Compound, Symmetry, Case, Method, Remark, Result
Ti5Si, Cmmm, "(100) surface, 5.9 Å film", hybrid DFT (HSE06), -, N(E) within ~0.2 eV of E_F 0.612 states/eV per atom
Ca2LaAu2 intermetallic, -, "(101) film, ca. 8 Å thick, in the ordered crystal's own setting, outermost Ca sites occupied by Sr", rMS-RPBEl, -, N(E) within ~0.2 eV of E_F 0.840 states/eV per atom
YIrSn, Pnma, "(001) surface, 4.0 Å film", DFT (r2SCAN), -, N(E) within ~0.2 eV of E_F 0.314 states/eV per atom
trigonal Ru2Ir intermetallic, P-3m1, "(10-10) face, film 9.4 angstroms in thickness", vdW-DF-cx, -, N(E) within ~0.2 eV of E_F 1.378 states/eV per atom
orthorhombic YbAu3 intermetallic, Pmmn, "(100) face, film 7.4 angstroms in thickness", hybrid DFT (HSE06), doubtful, N(E) within ~0.2 eV of E_F 0.307 states/eV per atom
tetragonal TiRu5Al4 intermetallic, P4/mmm, -, DFT-PBEsol, -, N(E) within ~0.2 eV of E_F 0.721 states/eV per atom; Hill-averaged shear modulus G_H 108.8 GPa; Young's modulus (Voigt–Reuss–Hill average) 280.6 GPa; stiffness matrix element C11 356.4 GPa; stiffness matrix element C12 156.3 GPa; stiffness matrix element C13 154.8 GPa
cubic ScTiIrNi intermetallic, F-43m, -, DFT-PBEsol, -, N(E) within ~0.2 eV of E_F 0.868 states/eV per atom; ⟨v_F⟩ 3.406 10⁵ m/s; Hill-averaged shear modulus G_H 44.19 GPa; Young's modulus (Voigt–Reuss–Hill average) 122.3 GPa; stiffness matrix element C11 209.6 GPa; stiffness matrix element C12 159.5 GPa
L12 NbRh3(311) slab, -, film 3.5 angstroms in thickness, DFT (LDA), -, N(E) within ~0.2 eV of E_F 1.542 states/eV per atom
trigonal Zr3C2N(10-10) slab, P-3m1, film 8.5 angstroms in thickness, DFT (r2SCAN), -, N(E) within ~0.2 eV of E_F 0.554 states/eV per atom
BaPdCuGa, R3m, "(11-20) surface, 4.4 Å film", WC, -, N(E) within ~0.2 eV of E_F 0.304 states/eV per atom
tetragonal calcium zinc platinum germanide CaZnPtGe2(100) slab, I-4m2, film 6.2 angstroms in thickness, DFT-PBEsol, doubtful, N(E) within ~0.2 eV of E_F 0.425 states/eV per atom
La2C2O, -, "(010) film, about 9 Å thick (on the ordered crystal's own axes), with B for the outermost C", DFT-PBEsol, -, N(E) within ~0.2 eV of E_F 0.321 states/eV per atom
YNiIn2, Cmcm, "(001) surface, 10.9 Å film", DFT-PBEsol, -, N(E) within ~0.2 eV of E_F 0.758 states/eV per atom
Co3AgCu2, P3m1, "(11-20) surface, 7.7 Å film", optB88-vdW, -, N(E) within ~0.2 eV of E_F 0.893 states/eV per atom; spin polarisation in the vicinity of the Fermi level -61.52 %; maximum local spin moment 1.865 μB
cubic gold copper silicide AuCuSi(110) slab, F-43m, film 10.1 angstroms in thickness, DFT (r2SCAN), doubtful, N(E) within ~0.2 eV of E_F 0.383 states/eV per atom
tetragonal Ti2Pd2Ag intermetallic, P4/mbm, -, r2SCAN+D3(BJ)-ATM, -, N(E) within ~0.2 eV of E_F 0.809 states/eV per atom
Ta2WGe6, C222, "(001) surface, 20.1 Å film", r2SCAN+SOC, -, N(E) within ~0.2 eV of E_F 0.440 states/eV per atom
Cu3In, P63/mmc, "(0001) surface, 10.7 Å film", WC, -, N(E) within ~0.2 eV of E_F 0.359 states/eV per atom
monoclinic niobium molybdenum germanide NbMoGe4(110) slab, C2/m, film 9.3 angstroms in thickness, SCAN+rVV10, -, N(E) within ~0.2 eV of E_F 0.550 states/eV per atom
Sc2HfIr3, P4/mmm, "(110) surface, 8.8 Å film", DFT (r2SCAN), doubtful, N(E) within ~0.2 eV of E_F 0.687 states/eV per atom
tetragonal Mg4Rh3Cu intermetallic, I4/mmm, "(100) face, film 10.9 angstroms in thickness", r2SCAN+rVV10, -, N(E) within ~0.2 eV of E_F 0.338 states/eV per atom
YCo2BGe, -, "(100) film, ca. 7 Å thick, in the ordered crystal's own setting, outermost Co sites occupied by Pt", BLYP, -, N(E) within ~0.2 eV of E_F 0.529 states/eV per atom
monoclinic Pt7Ag4 intermetallic, C2/m, "(001) face, film 6.7 angstroms in thickness", SG4, -, N(E) within ~0.2 eV of E_F 1.099 states/eV per atom
orthorhombic RuCoNi intermetallic, Pmm2, "(010) face, film 12.5 angstroms in thickness", DFT (r2SCAN), -, N(E) within ~0.2 eV of E_F 1.124 states/eV per atom; spin polarisation in the vicinity of the Fermi level -28.63 %; maximum local spin moment 2.008 μB
orthorhombic Mg3ZrPt2 intermetallic, Pmc2_1, "(110) face, film 7.4 angstroms in thickness", hybrid DFT (HSE06), -, N(E) within ~0.2 eV of E_F 0.464 states/eV per atom
K3Sb2, C2/c, -, DFT-PBEsol, -, N(E) within ~0.2 eV of E_F 0.755 states/eV per atom; Hill-averaged shear modulus G_H 7.28 GPa; Young's modulus (Voigt–Reuss–Hill average) 18.94 GPa; Hill-averaged Poisson ratio 0.300; longitudinal wave speed c_L in a polycrystal 2.840 km/s; v_t (polycrystal) 1.518 km/s
monoclinic rubidium manganese copper telluride Rb2MnCu2Te4(001) slab, C2/m, film 9.6 angstroms in thickness, DFT-PBEsol, -, N(E) within ~0.2 eV of E_F 0.357 states/eV per atom; spin polarisation in the vicinity of the Fermi level 60.85 %; maximum local spin moment 3.615 μB
Pt5Pd3, P4/mmm, "(110) surface, 9.8 Å film", HSEsol, -, N(E) within ~0.2 eV of E_F 0.994 states/eV per atom
Au2Ag3Cu2, Cmmm, "(110) surface, 12.0 Å film", hybrid DFT (HSE06), -, N(E) within ~0.2 eV of E_F 0.225 states/eV per atom
BaPtSi3, I4mm, "(100) surface, 11.0 Å film", GAM, -, N(E) within ~0.2 eV of E_F 0.442 states/eV per atom
tetragonal zirconium tungsten germanide Zr2WGe2, P4/mbm, -, WC, -, N(E) within ~0.2 eV of E_F 0.312 states/eV per atom
orthorhombic iron boride Fe5B2, Cmmm, -, SOGGA, -, N(E) within ~0.2 eV of E_F 0.614 states/eV per atom; spin polarisation in the vicinity of the Fermi level -13.09 %; maximum local spin moment 2.487 μB